Relaxed structures from a DFT study of interstitial Li at the perfect basal screw dislocation in AlN (P63mc)

They can include metastable forms and reference structures, such as a clean host or a free molecule. Learned potentials proposed many of the starting structures, and made any amorphous part.

The defect in the dipole's cell (Al288LiN288, charge -3), relaxed in r2SCAN:
577
Lattice="16.2484 -14.9327 1.5532 16.1962 14.9327 -1.5536 0 0 12.4276" pbc="T T T"
N 22.743 7.19 -0.646
Al 10.128 7.768 -0.62
Al 22.804 5.298 -0.536
N 11.925 7.181 -0.451
Al 20.944 7.754 -0.463
N 20.935 9.659 -0.454
Al 11.91 10.277 -0.494
Al 11.942 5.289 -0.384
N 17.322 7.186 -0.352
Al 15.528 7.776 -0.36
N 15.522 9.671 -0.382
Al 17.32 10.251 -0.366
N 15.535 4.699 -0.257
N 20.989 4.664 -0.319
Al 17.337 5.287 -0.255
N 17.313 12.148 -0.309
Al 15.513 12.747 -0.305
N 11.92 2.189 -0.139
Al 15.515 2.799 -0.082
N 17.286 2.206 -0.022
Al 20.834 2.725 0.065
Al 29.123 2.828 0.109
N 15.54 -0.286 0.16
Al 11.953 0.286 0.179
Al 17.332 0.306 0.164
N 22.506 2.08 0.233
N 3.785 2.185 0.164
N 25.48 2.373 0.247
N 17.35 -2.782 0.323
Al 15.565 -2.18 0.29
N 20.866 -0.346 0.294
N 11.967 -2.785 0.367
Al 20.938 -2.214 0.428
N 10.193 -0.314 0.36
Al 10.176 -2.204 0.505
Al 22.662 0.278 0.455
Al 7.446 2.771 0.507
N 10.182 -5.258 0.622
Al 22.761 -4.685 0.63
N 22.729 -2.809 0.63
N 7.448 4.664 0.571
Al 25.484 5.337 0.621
N 26.376 -5.278 0.882
Al 6.538 -4.69 0.927
Al 26.352 -2.097 0.928
Al 9.23 5.264 0.944
N 9.22 7.156 0.921
Al 23.654 7.775 0.889
N 6.518 -2.784 0.956
N 26.407 -0.241 0.993
N 23.715 4.732 1.02
N 28.155 -2.773 1.128
N 20.026 7.177 1.109
Al 12.828 7.782 1.108
N 12.824 9.672 1.072
Al 20.022 10.242 1.114
Al 4.726 -2.216 1.162
N 9.176 2.177 1.247
Al 23.825 2.778 1.242
N 12.845 4.69 1.2
Al 20.054 5.273 1.228
N 14.623 7.188 1.195
Al 18.231 7.763 1.191
N 18.224 9.664 1.183
Al 14.615 10.266 1.168
N 14.613 12.157 1.233
Al 6.479 0.304 1.292
Al 28.143 0.325 1.273
N 18.236 4.702 1.311
Al 14.636 5.292 1.276
Al 18.214 12.733 1.253
N 4.716 -0.316 1.357
N 31.776 -0.29 1.379
Al 1.114 0.296 1.427
Al 12.83 2.796 1.4
N 14.608 2.205 1.487
Al 18.177 2.799 1.523
N 14.706 -12.725 1.623
N 19.909 2.184 1.61
N 28.251 2.231 1.633
Al 18.257 -12.143 1.67
N 12.864 -0.295 1.75
N 18.206 -0.302 1.748
Al 14.644 0.303 1.694
Al 26.504 2.895 1.676
N 18.281 -10.244 1.821
Al 14.718 -9.627 1.827
Al 20.001 0.293 1.805
Al 4.688 2.789 1.762
N 12.949 -10.201 1.881
Al 20.067 -9.653 1.915
N 14.703 -7.729 1.907
Al 18.276 -7.162 1.929
N 18.265 -5.273 1.933
Al 14.683 -4.661 1.921
N 14.666 -2.77 1.856
Al 12.871 -2.191 1.893
Al 18.251 -2.191 1.875
Al 9.22 0.261 1.907
N 6.438 2.158 1.924
N 20.065 -7.766 2.015
Al 12.909 -7.122 1.973
N 12.894 -5.235 1.999
Al 20.063 -4.688 2.012
N 20.031 -2.806 1.982
N 9.238 -2.777 2.102
N 23.673 -0.311 2.056
N 26.469 4.778 2.092
Al 6.516 5.253 2.113
N 9.252 -7.687 2.177
Al 23.676 -7.183 2.229
N 23.677 -5.296 2.2
Al 9.258 -4.686 2.187
Al 23.662 -2.182 2.185
Al 25.465 -4.664 2.412
N 7.455 -5.249 2.466
N 25.452 -2.782 2.454
Al 7.452 -2.206 2.499
Al 25.446 0.354 2.482
N 10.159 4.674 2.548
N 22.728 7.187 2.464
Al 10.128 7.767 2.486
Al 22.754 5.263 2.564
Al 20.938 7.756 2.648
Al 11.913 10.272 2.614
N 3.812 -2.791 2.717
Al 29.057 -2.167 2.705
N 7.496 -0.307 2.705
Al 11.942 5.289 2.724
N 11.926 7.181 2.656
Al 15.525 7.778 2.747
N 15.52 9.673 2.726
N 20.932 9.664 2.653
Al 17.317 10.254 2.742
N 29.088 -0.279 2.833
Al 10.15 2.791 2.787
N 15.533 4.701 2.849
N 20.95 4.698 2.793
N 17.319 7.189 2.755
N 17.309 12.151 2.799
Al 15.509 12.75 2.805
Al 30.861 0.306 2.948
Al 17.334 5.291 2.852
N 2.02 -0.301 2.959
Al 3.802 0.295 2.958
N 11.92 2.192 2.969
N 25.428 2.269 2.982
Al 15.508 2.802 3.028
N 22.652 2.145 3.06
N 17.274 2.206 3.087
Al 20.938 2.777 3.073
N 17.369 -12.739 3.199
Al 15.587 -12.133 3.197
Al 29.122 2.82 3.2
N 15.537 -0.287 3.269
Al 11.953 0.289 3.287
Al 17.326 0.307 3.273
N 3.782 2.185 3.273
N 15.609 -10.233 3.363
Al 17.389 -9.646 3.384
N 17.349 -2.782 3.433
Al 15.563 -2.181 3.398
N 20.911 -0.321 3.387
N 20.97 -10.248 3.469
Al 12.032 -9.592 3.455
N 17.382 -7.753 3.473
N 12.002 -7.696 3.526
Al 15.593 -7.147 3.462
N 15.58 -5.255 3.476
Al 17.373 -4.671 3.48
N 11.968 -2.778 3.474
Al 20.949 -2.204 3.533
N 10.193 -0.31 3.468
Al 22.701 0.315 3.518
Al 20.972 -7.18 3.587
N 20.966 -5.295 3.577
Al 11.979 -4.669 3.558
Al 10.176 -2.198 3.612
Al 7.445 2.772 3.616
Al 10.189 -7.137 3.695
N 10.184 -5.237 3.729
Al 22.76 -4.691 3.728
N 22.732 -2.814 3.712
N 7.447 4.665 3.679
Al 25.487 5.33 3.666
N 22.763 -7.788 3.756
N 26.376 -5.277 3.99
Al 6.533 -4.681 4.042
Al 26.351 -2.161 4.036
N 9.219 7.158 4.028
Al 23.654 7.764 3.986
N 6.516 -2.777 4.066
N 26.375 -0.28 4.074
N 23.73 4.711 4.076
Al 9.23 5.265 4.052
N 28.157 -2.77 4.238
Al 23.914 2.761 4.176
N 20.015 7.185 4.218
Al 12.827 7.782 4.216
N 12.822 9.672 4.181
Al 20.02 10.241 4.223
Al 4.723 -2.213 4.271
N 12.844 4.692 4.308
Al 20.035 5.279 4.339
N 14.622 7.189 4.303
Al 18.226 7.768 4.3
N 18.22 9.668 4.291
Al 14.613 10.267 4.277
N 14.607 12.161 4.342
Al 6.478 0.306 4.399
Al 28.139 0.302 4.386
N 9.175 2.179 4.355
N 18.227 4.703 4.417
Al 14.636 5.293 4.384
Al 18.212 12.734 4.361
N 4.714 -0.314 4.465
N 31.768 -0.287 4.494
Al 1.108 0.297 4.537
Al 12.829 2.798 4.509
N 14.606 2.205 4.596
N 19.965 2.202 4.644
Al 18.21 2.797 4.606
Al 26.453 2.85 4.626
N 14.701 -12.727 4.729
N 28.195 2.209 4.708
Al 18.253 -12.143 4.781
N 18.224 -0.294 4.845
Al 14.644 0.305 4.802
N 18.281 -10.245 4.93
Al 14.71 -9.632 4.93
N 12.864 -0.293 4.858
Al 20.026 0.31 4.901
Al 4.686 2.79 4.87
N 12.934 -10.211 4.977
Al 20.067 -9.654 5.023
N 14.696 -7.734 5.011
Al 18.277 -7.163 5.036
N 18.266 -5.275 5.04
Al 14.681 -4.664 5.028
N 14.665 -2.772 4.964
Al 12.872 -2.186 5.002
Al 18.258 -2.187 4.979
Al 9.219 0.263 5.015
N 6.437 2.159 5.031
N 20.065 -7.767 5.122
Al 12.901 -7.134 5.076
N 12.891 -5.244 5.102
Al 20.064 -4.691 5.115
N 20.035 -2.81 5.078
N 23.608 -0.354 5.14
N 26.454 4.718 5.131
N 9.235 -2.77 5.209
Al 6.515 5.254 5.222
N 9.266 -7.704 5.258
Al 23.673 -7.185 5.335
N 23.671 -5.298 5.305
Al 9.255 -4.673 5.295
Al 23.635 -2.208 5.286
Al 25.459 -4.676 5.522
Al 25.349 0.322 5.545
N 25.081 2.173 5.536
N 7.46 -5.255 5.57
N 25.438 -2.795 5.557
Al 7.45 -2.201 5.608
Al 22.76 5.247 5.636
N 22.73 7.173 5.553
Al 10.127 7.769 5.597
N 10.16 4.675 5.656
Al 11.911 10.272 5.724
N 3.811 -2.791 5.825
Al 29.053 -2.163 5.823
N 7.495 -0.304 5.814
Al 11.943 5.29 5.832
N 11.925 7.183 5.765
Al 20.94 7.749 5.752
N 15.518 9.674 5.834
N 20.934 9.659 5.759
N 29.064 -0.269 5.949
Al 10.15 2.792 5.895
N 20.944 4.71 5.895
N 17.317 7.189 5.864
Al 15.525 7.779 5.856
Al 17.315 10.255 5.851
N 17.307 12.153 5.907
Al 15.507 12.753 5.912
N 15.533 4.7 5.956
Al 17.333 5.289 5.96
N 2.018 -0.3 6.066
Al 3.801 0.295 6.065
Al 30.841 0.315 6.06
N 11.919 2.192 6.077
Al 15.519 2.8 6.129
N 22.515 2.096 6.224
N 17.292 2.207 6.179
Al 20.886 2.79 6.178
N 17.356 -12.738 6.31
Al 15.568 -12.133 6.31
Al 29.044 2.831 6.327
N 15.544 -0.286 6.372
Al 11.953 0.29 6.396
Al 17.338 0.308 6.375
N 3.779 2.186 6.38
N 15.601 -10.233 6.467
Al 17.383 -9.647 6.491
N 17.353 -2.781 6.536
Al 15.567 -2.18 6.503
N 20.877 -0.347 6.491
N 20.969 -10.247 6.577
Al 12.017 -9.608 6.552
N 17.38 -7.754 6.579
N 11.994 -7.708 6.63
Al 15.591 -7.149 6.566
N 15.58 -5.257 6.581
Al 17.373 -4.671 6.586
N 11.968 -2.778 6.579
Al 20.939 -2.214 6.641
N 10.193 -0.311 6.577
Al 22.658 0.304 6.63
Al 20.97 -7.181 6.695
N 20.961 -5.296 6.685
Al 11.978 -4.667 6.66
Al 10.175 -2.199 6.722
Al 7.445 2.771 6.722
Al 25.515 5.32 6.741
Al 10.188 -7.134 6.791
N 10.184 -5.237 6.827
Al 22.756 -4.698 6.839
N 22.722 -2.827 6.823
N 7.448 4.665 6.786
N 22.762 -7.786 6.865
Al 24.01 2.784 6.922
N 26.372 -5.274 7.101
Al 6.535 -4.687 7.148
Al 26.344 -2.162 7.134
N 26.351 -0.285 7.11
N 23.761 4.695 7.122
N 9.219 7.158 7.136
Al 23.658 7.743 7.081
N 6.517 -2.781 7.173
Al 9.23 5.266 7.16
N 28.149 -2.772 7.345
N 20.019 7.185 7.327
Al 12.827 7.784 7.325
N 12.821 9.674 7.289
Al 20.025 10.234 7.331
Al 4.724 -2.215 7.378
N 12.846 4.691 7.415
Al 20.041 5.282 7.447
N 14.622 7.188 7.411
Al 18.229 7.767 7.407
N 18.222 9.666 7.397
Al 14.611 10.269 7.385
N 14.604 12.163 7.448
Al 6.478 0.305 7.506
Al 28.093 0.343 7.506
N 9.175 2.178 7.462
N 18.229 4.703 7.525
Al 14.638 5.291 7.492
Al 18.215 12.732 7.467
N 4.715 -0.316 7.571
N 31.763 -0.283 7.596
Al 1.105 0.298 7.643
Al 12.834 2.797 7.615
N 14.614 2.205 7.7
Al 18.194 2.798 7.718
N 14.651 -12.716 7.835
N 19.932 2.187 7.756
Al 18.248 -12.143 7.887
Al 14.647 0.304 7.907
N 28.177 2.25 7.877
N 18.277 -10.245 8.036
Al 14.701 -9.634 8.032
N 12.867 -0.295 7.964
N 18.215 -0.3 7.956
Al 20.018 0.296 8.007
Al 4.687 2.79 7.975
N 12.92 -10.201 8.078
Al 20.064 -9.654 8.131
N 14.695 -7.734 8.114
Al 18.274 -7.164 8.143
N 18.265 -5.275 8.147
Al 14.682 -4.662 8.133
N 14.667 -2.771 8.069
Al 12.872 -2.191 8.109
Al 18.256 -2.189 8.088
Al 9.219 0.263 8.123
N 6.437 2.158 8.137
N 20.063 -7.767 8.23
Al 12.903 -7.126 8.173
N 12.891 -5.238 8.2
Al 20.063 -4.69 8.226
N 20.034 -2.81 8.193
N 23.575 -0.361 8.247
N 25.102 2.106 8.177
N 9.268 -7.702 8.338
N 9.236 -2.781 8.317
N 26.471 4.91 8.251
Al 6.516 5.255 8.329
Al 23.675 -7.181 8.445
N 23.673 -5.292 8.416
Al 9.255 -4.692 8.405
Al 23.624 -2.205 8.399
Al 26.568 3.058 8.496
Al 25.46 -4.659 8.635
Al 25.326 0.312 8.591
N 7.458 -5.269 8.674
N 25.438 -2.772 8.671
Al 7.452 -2.206 8.714
Al 22.794 5.184 8.741
N 22.745 7.139 8.655
Al 10.127 7.771 8.703
N 10.161 4.673 8.762
Al 11.907 10.281 8.829
N 3.813 -2.796 8.932
Al 29.046 -2.155 8.928
N 7.495 -0.307 8.919
Al 11.943 5.289 8.938
N 11.924 7.182 8.871
Al 20.956 7.733 8.857
N 20.94 9.648 8.867
N 15.521 9.672 8.938
N 29.059 -0.264 9.045
Al 10.152 2.791 9.001
N 20.952 4.69 8.992
N 17.321 7.186 8.971
Al 15.528 7.777 8.962
Al 17.318 10.252 8.957
N 17.311 12.15 9.012
Al 15.511 12.75 9.017
N 15.536 4.699 9.065
Al 17.338 5.288 9.07
N 2.02 -0.301 9.169
Al 3.802 0.295 9.17
Al 30.84 0.312 9.165
N 11.921 2.19 9.182
Al 15.519 2.8 9.24
N 17.29 2.207 9.296
Al 20.891 2.765 9.254
N 17.347 -12.736 9.412
Al 15.555 -12.132 9.41
N 15.542 -0.286 9.48
Al 11.954 0.287 9.501
Al 17.334 0.307 9.484
N 22.545 2.149 9.473
N 3.781 2.186 9.483
Al 29.088 2.826 9.473
N 15.592 -10.231 9.573
Al 17.377 -9.647 9.596
N 17.351 -2.783 9.644
Al 15.566 -2.18 9.61
N 20.891 -0.328 9.602
N 20.97 -10.247 9.683
Al 12.05 -9.557 9.663
N 17.378 -7.754 9.685
N 12.022 -7.673 9.738
Al 15.588 -7.149 9.672
N 15.578 -5.256 9.687
Al 17.372 -4.672 9.692
N 11.967 -2.787 9.685
N 10.194 -0.315 9.682
Al 20.971 -7.18 9.801
N 20.965 -5.296 9.792
Al 11.973 -4.683 9.767
Al 10.176 -2.205 9.828
Al 20.947 -2.198 9.751
Al 22.703 0.339 9.775
Al 24.325 2.547 9.764
Al 7.446 2.771 9.828
Al 10.186 -7.183 9.904
N 10.182 -5.263 9.937
N 22.728 -2.818 9.947
N 7.448 4.664 9.892
Al 25.522 5.263 9.938
N 22.763 -7.785 9.973
Al 22.758 -4.689 9.951
N 26.373 -5.273 10.206
N 26.354 -0.222 10.219
N 9.219 7.157 10.242
Al 23.668 7.732 10.181
Al 6.539 -4.694 10.252
N 6.518 -2.786 10.278
Al 26.338 -2.11 10.261
N 23.734 4.681 10.294
Al 9.23 5.265 10.265
N 20.03 7.171 10.436
Al 12.827 7.784 10.429
N 12.823 9.674 10.392
Al 20.026 10.235 10.433
N 28.145 -2.763 10.452
Al 4.727 -2.216 10.484
N 12.846 4.69 10.521
N 14.622 7.188 10.517
Al 18.237 7.76 10.513
N 18.226 9.661 10.503
Al 14.615 10.265 10.49
Al 6.479 0.304 10.612
Al 28.105 0.336 10.622
N 9.176 2.176 10.567
N 18.239 4.701 10.635
Al 14.637 5.292 10.598
Al 20.061 5.26 10.553
N 14.614 12.156 10.553
Al 18.216 12.731 10.573
N 4.716 -0.316 10.676
N 31.772 -0.288 10.696
Al 1.111 0.296 10.747
Al 12.832 2.796 10.721
N 14.611 2.203 10.807
Al 18.205 2.795 10.832
N 19.952 2.197 10.9
N 14.677 -12.72 10.952
Al 18.25 -12.142 10.988
Al 14.645 0.302 11.014
N 28.203 2.222 11.014
N 18.278 -10.244 11.14
Al 14.704 -9.629 11.147
N 12.865 -0.298 11.07
N 18.215 -0.298 11.064
Al 20.02 0.299 11.113
Al 4.688 2.79 11.08
Li 22.68 3.038 11.104
N 12.92 -10.194 11.203
Al 20.065 -9.653 11.236
N 14.701 -7.731 11.226
Al 18.274 -7.164 11.248
Al 14.683 -4.66 11.241
N 14.667 -2.769 11.176
Al 12.87 -2.196 11.214
Al 18.256 -2.188 11.193
Al 9.22 0.261 11.228
N 6.439 2.157 11.243
Al 26.4 3.016 11.165
N 20.064 -7.766 11.336
Al 12.911 -7.116 11.29
N 18.265 -5.275 11.253
N 12.894 -5.231 11.314
Al 20.063 -4.69 11.329
N 20.033 -2.811 11.296
N 9.238 -2.787 11.423
N 23.573 -0.347 11.4
Al 6.516 5.254 11.434
N 9.271 -7.724 11.477
N 23.676 -5.289 11.525
Al 9.258 -4.701 11.509
Al 23.65 -2.185 11.519
Al 25.2 0.671 11.549
N 26.479 4.912 11.51
Al 23.676 -7.178 11.552
Al 25.465 -4.654 11.74
N 7.458 -5.275 11.779
N 25.448 -2.771 11.781
Al 7.454 -2.208 11.819
N 10.16 4.673 11.868
N 3.814 -2.796 12.036
Al 29.057 -2.168 12.031
N 7.497 -0.309 12.025
N 29.087 -0.284 12.146
Al 10.151 2.79 12.107
N 2.022 -0.303 12.276
Al 3.804 0.294 12.277
Al 30.857 0.307 12.265
N 17.365 -12.739 12.518
Al 15.582 -12.132 12.517
N 15.604 -10.231 12.68
Al 17.385 -9.645 12.703
N 20.97 -10.247 12.788
Al 12.042 -9.563 12.803
N 17.381 -7.752 12.794
N 12.022 -7.672 12.849
Al 15.592 -7.146 12.781
N 15.579 -5.254 12.795
Al 17.373 -4.672 12.799
Al 20.972 -7.177 12.908
N 20.965 -5.29 12.9
Al 11.974 -4.68 12.878
Al 10.186 -7.177 13.019
N 22.762 -7.786 13.078
